{"compound": "Mo2CaO4", "space_group": "#227", "system": "temperature: 300", "method": "Boltzmann equation in the hybrid HSE06", "mean relative phonon linewidth at 300 K (BTE, HSE06) [%]": 6.76}
{"compound": "VNbO4", "space_group": "#12", "system": "temperature: 300", "method": "Boltzmann equation in the hybrid HSE06", "mean relative phonon linewidth at 300 K (BTE, HSE06) [%]": 1.65, "fractional contribution of the wave-like channel to κ_ph at T = 300 K (BTE, HSE06 force constants) [%]": 4.06}